First-principles data

CuCr2Se4 (I41/amd, #141) was studied in DFT-PBE, where its density of states within about 0.4 eV of the Fermi energy equals 0.362 states/eV per atom, its spin polarisation in the vicinity of the Fermi level equals 63.66 % and its largest single-site spin moment (m_max) equals 2.837 Bohr magnetons. Experimentally, CuCr2Se4 (spinel, Fd-3m) has an ordered moment of 2.8079 μB (for Cr, 4.2 K, B site).
Ti3Ni4 (R-3) was studied in DFT-PBE, where its density of states within about 0.4 eV of the Fermi energy equals 0.918 states/eV per atom.
Within DFT (r2SCAN), NiAl7 (Fmmm) is found to have a density of states within about 0.4 eV of the Fermi energy of 0.358 states/eV per atom.
Sb substituting for S (next to 3 Re) in VReS4 (P-6m2) (6.25% Sb) was studied in DFT-PBE, where its density of states within about 0.4 eV of the Fermi energy equals 0.584 states/eV per atom.
Ti8Si7Ge (C2/m, #12) was studied in r2SCAN+rVV10, where its density of states within about 0.4 eV of the Fermi energy equals 0.537 states/eV per atom.
Within DFT-PBEsol, a neutral Ir vacancy in cubic Laves phase SrIr2 (periodic cell with 24 atoms) is found to have a density of states within about 0.4 eV of the Fermi energy of 0.915 states/eV per atom.
Within vdW-DF-cx, a N dopant on a C site (next to 4 Hf and 2 V) in VHf2NbC4 (Pmmm, #47) (N doping level: 6.25%) is found to have a density of states within about 0.4 eV of the Fermi energy of 0.351 states/eV per atom.
A neutral Sb vacancy in Hf6NiSb2 (P31m, #157) (periodic cell with 27 atoms) was studied in DFT-PBE, where its density of states within about 0.4 eV of the Fermi energy equals 0.828 states/eV per atom.
Within DFT-PBE, Co3Fe2Pt (Pmm2, #25) is found to have a density of states within about 0.4 eV of the Fermi energy of 1.117 states/eV per atom, a spin polarisation in the vicinity of the Fermi level of -45.53 % and a largest single-site spin moment (m_max) of 2.641 Bohr magnetons.
Within PBE+D3(BJ), neutral antisite Nb on the Mo sublattice in NbMoS2Se2 (P-6m2, #187) (periodic cell with 24 atoms) (remark: doubtful) is found to have a density of states within about 0.4 eV of the Fermi energy of 0.550 states/eV per atom.
Within rev-vdW-DF2, Cl substituting for Se (site 2 of 4) in Nb2WMoSe8 (Pmm2) (1 in 16) is found to have a density of states within about 0.4 eV of the Fermi energy of 0.341 states/eV per atom.
Sr4Sn2BiSbP4 (Fmm2, #42) was studied in DFT-PBE, where its density of states within about 0.4 eV of the Fermi energy equals 0.311 states/eV per atom.
Within GFN1-xTB (tight binding), NbS2 (P63/mmc, #194) is found to have a density of states within about 0.4 eV of the Fermi energy of 0.989 states/eV per atom.
Within DFT-PBEsol, Mg substituting for Li in hcp Li (P63/mmc) (1 in 48) is found to have a density of states within about 0.4 eV of the Fermi energy of 0.465 states/eV per atom.
A neutral Mo vacancy (site 2 of 2) in Mo2Ta2S7Se (P3m1, #156) (periodic cell with 36 atoms) was studied in PBE+D3(BJ), where its density of states within about 0.4 eV of the Fermi energy equals 0.395 states/eV per atom.
Within DFT (r2SCAN), CoNiCuAl (I-4m2, #119) is found to have a density of states within about 0.4 eV of the Fermi energy of 0.740 states/eV per atom, a spin polarisation in the vicinity of the Fermi level of -52.93 % and a largest single-site spin moment (m_max) of 1.555 Bohr magnetons.